{"compound": "interstitial gallium impurity in amorphous hydrogenated silicon-rich nitride (SiN:H, 13% H)", "system": "most stable site in each amorphous cell, cell-averaged", "method": "DFT-r2SCAN", "remark": "not checked against measurements; the glass is a bond-switching model; charge or spin leaves the guest in some cells; a charge between them is left out, as it didn't stay on the guest; inside a band", "(3+/+) thermodynamic transition level above the valence band edge [eV]": -0.57}
{"compound": "a single Sn adatom on Ru(10-10)", "method": "transition-state theory on RPBE with PBEsol's prefactor", "remark": "the same calculation in r2SCAN+rVV10 missed its lab check on barriers; the program warned about an electronic state; the slab's magnetism may be an artefact", "Γ_hop per path in the easiest direction at 25 °C [s⁻¹]": 2.9e+08, "Γ_hop per path in the easiest direction at 100 °C [s⁻¹]": 1.9e+09, "Γ_hop per path in the easiest direction at 250 °C [s⁻¹]": 1.5e+10, "Γ_hop per path in the easiest direction at 400 °C [s⁻¹]": 5e+10}
{"compound": "hexagonal BN", "system": "Be–Al defect pair (Be_B–Al_B), at the measured lattice, charge 0, spin 1/2, about C1 symmetry, nucleus: Al with 4 N at 1.75 to 2.03 Å, part of the defect, 1.79 Å from the atom with the most spin", "method": "DFT-HSE06", "remark": "the sign means little, as η is near 1", "²⁷Al quadrupolar coupling constant [MHz]": -12.8, "electric field gradient asymmetry parameter": 0.98}
{"compound": "Zn_n cluster (n = 3) on a clean wurtzite ZnO(101̄0) slab", "system": "lowest-energy structure found, unreacted with the surface", "method": "DFT-PBEsol", "remark": "the same calculation in r2SCAN+rVV10 missed its lab check; the flat form isn't level", "cluster binding energy per atom vs. separated adatoms on the surface (positive = bound) [eV]": -0.02, "binding energy of one atom to the rest of the adsorbed cluster, relative to an isolated adatom (positive if bound) [eV]": 0.05, "ΔE per atom relative to bulk metal [eV]": 0.69, "binding energy per atom relative to free atoms (positive = bound) [eV]": 0.89}
{"compound": "non-crystalline In–Ga–Zn oxide with [In]:[Ga]:[Zn] = 3:2:1", "system": "Ga atom (neighbours O at 1.82, 1.82 and 1.86 Å; H at 1.58 Å; nearest metal In at 2.90 Å; 1.58 Å from the defect) at an O vacancy holding two H (charge 0; as two H on metals; the missing O was bonded to 2 In and 1 Ga; nearest metals Ga at 2.0 Å, In at 2.0 Å, In at 2.2 Å, Ga at 3.2 Å and Ga at 3.4 Å)", "method": "LAK ΔSCF on r²SCAN geometries", "remark": "not checked against measurements; a learned potential made the glass", "core-electron binding energy shift ΔCEBE of Ga 2p from the Ga mean in the defect-free film [eV]": -0.06}
{"compound": "alpha-quartz SiO₂", "space_group": "P3₂21", "system": "Na–Ge defect pair (Naᵢ–Ge_Si), spin state with total moment 0 μB for defect charge +1 and 1 μB for defect charge 0, metastable form of the defect at charge 0", "method": "DD-r²SCAN", "remark": "one charge is never the lowest (negative U); from an extrapolated curve; such values missed their lab check", "reorganization energy in charge state 0, from the optimized geometry of charge state +1 [eV]": 2.86, "Huang–Rhys factor on the q = 0 potential energy surface, starting from the q = +1 structure": 86}
{"compound": "wurtzite AlN", "space_group": "P63mc", "system": "vacancy of N next to interstitial H, charge -2, Cs symmetry, local vibrational mode: the 3rd highest of 3", "method": "DFT-r2SCAN", "vibrational frequency in the harmonic approximation [cm-1]": 1173}
{"compound": "a-InGaZnO₄ terminated by OH at an areal density of 6.9 nm⁻²", "system": "band of the Ga-O stretch of O bonded to Ga and Mo (mixed with the Mo-O stretch of O bonded to Ga and Mo; one mode per cell) at the reacting site before the step O-H* + O-MoO2Cl* → (O)2MoO2* + HCl (earlier: MoO2Cl2 binds at O-H and loses Cl as HCl), simulation cell of 1.2 nm²", "method": "r²SCAN+rVV10", "remark": "one small patch, and a learned potential made the glass; less sure, as it couples to atoms that were held", "portion of the band attributable to the stated motion [%]": 65}
{"compound": "beta-Si₃N₄", "system": "Pb atom occupying a Si lattice site, charge -1, spin 1/2, about Cs symmetry, nucleus: Pb with 4 N at 2.12 to 2.15 Å, part of the defect and with the most spin", "method": "DFT-HSE06", "remark": "this charge is never the stable one; the isotropic part lacks core polarization", "isotropic ²⁰⁷Pb hyperfine coupling a [MHz]": 33809, "b for ²⁰⁷Pb (A∥ = a + 2b) [MHz]": -32.2}
{"compound": "beta-Ga2O3", "space_group": "C2/m", "system": "C on O's site next to interstitial H, on the O site with 3 Ga neighbours at a mean 1.91 Å, net spin 0 μB at charge +3 and 1 μB at charge +2, in a metastable form at charge +3", "method": "DFT-r2SCAN", "remark": "it has rearranged away from the named sites; one charge is never the lowest (negative U)", "generalized coordinate change ΔQ, charge states +3/+2 [amu^½ Å]": 5.17, "largest single-atom relaxation between charge states +3 and +2 [angstrom]": 0.66}
{"compound": "C-type Y₂O₃", "system": "Sc atom occupying an Y lattice site, charge +1, spin 1/2, on the Y site with 6 O at a mean 2.28 Å, about C1 symmetry, nucleus: Y with 6 O at 2.22 to 2.34 Å, 2.34 Å from the atom with the most spin", "method": "DFT-HSE06", "integrated spin magnetization in the atom's Voronoi volume [electrons]": -0.011, "net s-electron spin within the atom's projector augmented-wave sphere [electrons]": -0.002, "p-orbital spin population in the atom's PAW sphere [electrons]": -0.005, "d contribution to the site's PAW-sphere spin magnetisation [electrons]": -0.012, "atomic f spin population ρ_f (PAW sphere) [electrons]": 0.001}
{"compound": "HBr/m-WO₃(001) at a coverage of 5.5 HBr per nm², starting from the clean surface", "system": "cell area 1.08 nm²", "method": "HSE06//r²SCAN+rVV10", "valence band edge of the top half of the slab, referenced to the vacuum level [eV]": -7.54, "conduction band minimum of the slab's upper half relative to vacuum [eV]": -5.94}